cadmium impurity at the CSL Σ5 (210)[001] symmetric tilt boundary in fcc aluminum (one solute per 0.89 nm² of boundary area) was studied in r2SCAN (remark: not checked against measurements), where its solute energy at the fracture surface, left in place after cleavage, relative to substitutional solution in bulk Al (negative = segregates) equals -0.85 eV.